Computed values

gas-phase reaction ZnCl(OEt) → ZnCl + OEt / a collision-limit estimate on ωB97M-V//PBE0-D3(BJ) (remark: not checked against measurements; unsure, as CCSD(T) disagrees) / log10(k∞,max/s⁻¹) at 200 °C: -18.9 / log10(k∞,max/s⁻¹) at 300 °C: -12.4 / log10(k∞,max/s⁻¹) at 400 °C: -7.8
YF3 (010), reaction Y* + 3 F* + NH3(g) → Y vacancy + YF3(NH3)(g) at a top Y atom (originally bonded to 8 F), 1.66 nm² surface cell / rev-vdW-DF2//r2SCAN+rVV10 (remark: not checked against measurements) / ΔE_rxn per atom removed (overall reaction): 4.29 eV